{"formula": "B2O3 (boron oxide)", "sg": "Pc", "xc": "r2SCAN", "theoretical density [g/cm^3]": 1.92, "energy relative to competing phases [meV/atom]": 27, "cohesive energy [eV per atom]": 6.70, "observed": "B2O3 (amorphous, vitreous): density = 1.8766 g/cm³ (273 K); B2O3 (phase not stated): cohesive energy = 3145.7 kJ/mol (298.15 K, enthalpy of atomisation at 298 K)"}
{"formula": "K3U4O12", "sg": "R-3m", "xc": "r2SCAN+U", "highest magnetic moment on any atom [Bohr magnetons]": 0.92, "saturation magnetization [T]": 0.00, "FM stabilisation energy against the most favourable competing order [meV per magnetic atom]": -12}
{"formula": "MnAu3", "sg": "P63/mmc", "xc": "r2SCAN", "theoretical density [g/cm^3]": 15.73, "energy relative to competing phases [meV/atom]": 24, "cohesive energy [eV per atom]": 3.59, "density of states at the Fermi energy [per eV per atom]": 0.36}
{"formula": "LiAuF6 (lithium hexafluoroaurate)", "sg": "R-3", "xc": "r2SCAN", "theoretical density [g/cm^3]": 5.44, "cohesive energy [eV per atom]": 2.92}
{"formula": "Be4Si2O7Cl2", "sg": "Cmc21", "xc": "HSE06", "calculated VBM–CBM gap [eV]": 6.9}
{"formula": "MgAl2S4 (magnesium thioaluminate)", "sg": "R-3m", "xc": "r2SCAN+rVV10", "formation energy per atom [eV per atom]": -1.4}
{"formula": "Cr2AsO6", "sg": "C2/m", "xc": "r2SCAN", "formation energy per atom [eV per atom]": -1.9}
{"formula": "LiB4Se3", "sg": "R-3", "xc": "r2SCAN", "net magnetic moment μ [μ_B/atom]": 0.0}